La<sub>2</sub>ZnCd (space group Pmm2), at the lattice parameters of La<sub>2</sub>ZnIn by SOGGA => theoretical electronic band gap 0.00 eV
NaLi<sub>2</sub>O<sub>9</sub> (space group Imm2) by LAK => average DOS within approximately ±0.4 eV of the Fermi level 0.249 states/eV per atom